When BaCo$_2$N$_4$Sr$_4$ in P4/ncc is calculated with r²SCAN, the mean Bader charge (Ba) is 1.31 e, the mean Bader charge (Sr) is 1.39 e, the mean Bader charge (Co) is 0.04 e and the mean Bader charge (N) is -1.74 e.

We ran r²SCAN on As$_3$HfY$_2$ in I4/mmm and found that its mean Bader charge (Y) is 1.77 e, its mean Bader charge (Hf) is 1.82 e and its mean Bader charge (As) is -1.79 e.

We ran r²SCAN on Ba2Pd5Pt5 in Pmmm and found that its mean Bader charge (Ba) is 1.34 e, its mean Bader charge (Pd) is -0.13 e and its mean Bader charge (Pt) is -0.41 e.

When La$_4$LiO$_8$Rh in Cmmm is calculated with r²SCAN, the mean Bader charge (Li) is 0.91 e, the mean Bader charge (La) is 2.11 e, the mean Bader charge (Rh) is 1.09 e and the mean Bader charge (O) is -1.30 e.

When AgBi$_3$Zr$_5$ in P6$_3$/mcm is calculated with r²SCAN, the mean Bader charge (Zr) is 1.09 e, the mean Bader charge (Ag) is -1.15 e and the mean Bader charge (Bi) is -1.43 e.

We ran r²SCAN on CCrGaNb in P$\bar{6}$m2 and found that its mean Bader charge (Nb) is 1.18 e, its mean Bader charge (Cr) is 1.03 e, its mean Bader charge (Ga) is -0.53 e and its mean Bader charge (C) is -1.69 e.

We ran r²SCAN on Ga$_3$Ge$_2$MnZr$_3$ in P$\bar{6}$2m and found that its mean Bader charge (Zr) is 1.38 e, its mean Bader charge (Mn) is -0.48 e, its mean Bader charge (Ga) is -0.24 e and its mean Bader charge (Ge) is -1.47 e.

We ran r²SCAN on orthorhombic copper(II) sulfide in Cmcm and found that its mean Bader charge (Cu) is 0.56 e and its mean Bader charge (S) is -0.56 e.

When Cu$_2$Ge$_3$La$_2$ in Cmcm is calculated with r²SCAN, the mean Bader charge (La) is 1.44 e, the mean Bader charge (Cu) is -0.16 e and the mean Bader charge (Ge) is -0.85 e.

When CuHfSeTe$_2$Tl in Cmcm is calculated with r2SCAN+rVV10, the mean Bader charge (Tl) is 0.56 e, the mean Bader charge (Cu) is 0.24 e, the mean Bader charge (Hf) is 1.90 e, the mean Bader charge (Te) is -0.84 e and the mean Bader charge (Se) is -1.01 e.

When Fe$_2$IrRh in P4/mmm is calculated with r²SCAN, the mean Bader charge (Fe) is 0.78 e, the mean Bader charge (Rh) is -0.59 e and the mean Bader charge (Ir) is -0.97 e.

We ran r²SCAN on CuNaPuS$_3$ in Cmcm and found that its mean Bader charge (Na) is 0.89 e, its mean Bader charge (Cu) is 0.46 e, its mean Bader charge (Pu) is 1.90 e and its mean Bader charge (S) is -1.08 e.

We ran r²SCAN on CHf$_3$InN in P$\bar{3}$m1 and found that its mean Bader charge (Hf) is 1.71 e, its mean Bader charge (In) is -0.94 e, its mean Bader charge (C) is -2.19 e and its mean Bader charge (N) is -2.02 e.

We ran r²SCAN on NiRu4Al5 in P4/mmm and found that its mean Bader charge (Ni) is -1.40 e, its mean Bader charge (Ru) is -2.18 e and its mean Bader charge (Al) is 2.02 e.

We ran r²SCAN on LaCm$_3$O$_4$Cl$_4$ in Amm2 and found that its mean Bader charge (La) is 2.13 e, its mean Bader charge (Cm) is 2.10 e, its mean Bader charge (O) is -1.33 e and its mean Bader charge (Cl) is -0.78 e.

When Hf$_5$Rh$_6$Sc in Cmmm is calculated with r²SCAN, the mean Bader charge (Sc) is 1.58 e, the mean Bader charge (Hf) is 1.62 e and the mean Bader charge (Rh) is -1.62 e.

When C$_{10}$H$_{11}$ClO$_3$ in Cc is calculated with r2SCAN+rVV10, the mean Bader charge (C) is 0.30 e, the mean Bader charge (H) is 0.07 e, the mean Bader charge (O) is -1.15 e and the mean Bader charge (Cl) is -0.30 e.

When C$_2$H$_{12}$Cl$_6$N$_6$Sn in C2/c is calculated with r2SCAN+rVV10, the mean Bader charge (Sn) is 2.14 e, the mean Bader charge (C) is 1.87 e, the mean Bader charge (N) is -1.30 e, the mean Bader charge (H) is 0.48 e and the mean Bader charge (Cl) is -0.63 e.

We ran r²SCAN on Mg5Cu in C2/m and found that its mean Bader charge (Mg) is 0.70 e and its mean Bader charge (Cu) is -3.52 e.

When HfMg in P4/nmm is calculated with r²SCAN, the mean Bader charge (Mg) is 0.70 e and the mean Bader charge (Hf) is -0.61 e.

We ran r²SCAN on Cu$_3$PdY$_2$ in Fmmm and found that its mean Bader charge (Y) is 1.72 e, its mean Bader charge (Pd) is -1.30 e and its mean Bader charge (Cu) is -0.71 e.

We ran r2SCAN+U on double perovskite barium nickel tungstate and found that its mean Bader charge (Ba) is 1.60 e, its mean Bader charge (Ni) is 1.38 e, its mean Bader charge (W) is 3.13 e and its mean Bader charge (O) is -1.29 e.

When CrRh3Ga2 in Cmmm is calculated with r²SCAN, the mean Bader charge (Cr) is 0.93 e, the mean Bader charge (Rh) is -0.72 e and the mean Bader charge (Ga) is 0.62 e.

When InY in Pnma is calculated with r²SCAN, the mean Bader charge (Y) is 1.41 e and the mean Bader charge (In) is -1.41 e.